Simulation summary

Formula; Space group; System; Functional; Remark; Result
monoclinic lithium orthoniobate (Li3NbO4); P2/c; -; PBEsol; -; "theoretical widest band gap in the vicinity of the Fermi level 3.940 eV; theoretical E_gap (HOMO-LUMO) 3.940 eV"
monoclinic Eu2CN2Cl2 (100) surface; C2/m; t_film = 9.4 Å; HSE12; doubtful: it includes the strain energy of another functional's geometry; γ_surf 0.74 J m⁻²
gersdorffite-Pca21 (nickel arsenic sulfide); -; (010) surface plane, t_film = 5.6 Å; MACE-MPA-0 (machine-learned potential); -; γ_surf 0.62 J m⁻²
monoclinic ordered AlAs0.875Sb0.125; Cm; germanium incorporated on the aluminum sublattice (site 5 of 8), on 1 of 16 sublattice sites; PBEsol; doubtful: it relaxed to a cell whose proportions differ from the given one's by over 8%; "theoretical widest band gap in the vicinity of the Fermi level 0.559 eV; theoretical E_gap (HOMO-LUMO) 0.000 eV"